DFT results

Crystal, Space group, System, Functional, Remark, Ionization potential (IP) [eV]
GaAl2As3, -, "(100) film, about 8 Å thick ({110} on the underlying cubic axes)", revPBE, -, 5.18
InGaS2, R3m, "sheet, 1 layer", LDA, doubtful, 6.67
magnesium germanium nitride, "R3m, no. 160", "(11-20) facet, film thickness 4.8 Å", r²SCAN, -, 5.31
CdI2-type magnesium iodide, "P-3m1, no. 164", "two-dimensional crystal, 1-layer", HSE06+D3(BJ), -, 7.03
YLuN2, "P4/mmm, no. 123", "(110) facet, film thickness 9.5 Å", LDA, -, 3.46
lonsdaleite (carbon), -, "(0001) facet, slab thickness 12.5 Å, H-passivated", HSE06@PBE, -, 3.74
Zn2STe, "R3m, no. 160", "(11-20) facet, film thickness 8.1 Å", HSE06@PBE, -, 6.00
Sb3GaSe4Te2, "Cm, no. 8", "two-dimensional crystal, layer count 2", LDA, doubtful, 4.65
Cs2TiCl3Br3, "R3m, no. 160", "(11-20) facet, film thickness 11.1 Å", HSE06, -, 7.29
sodium nitrite, "Imm2, no. 44", "(110) facet, film thickness 5.9 Å", PBEsol, -, 5.71
HfSSe, P3m1, "sheet, 1 layer", PBE+D3(BJ), -, 5.73
ZrTiO4, Pmma, "(100) surface, 7.8 Å film", PBE, -, 6.77
Cd5S4Se, "R3m, no. 160", "(11-20) facet, film thickness 8.3 Å", PW91, -, 5.86
Cd2PI, "P3m1, no. 156", "(11-20) facet, film thickness 6.5 Å", PBEsol+D3, -, 5.41
ZnWO4, P2/c, "(010) surface, 11.6 Å film", vdW-DF-cx, -, 7.24
PbTe, -, "(010) film, about 8 Å thick, with Se for the outermost Te", WC, -, 4.85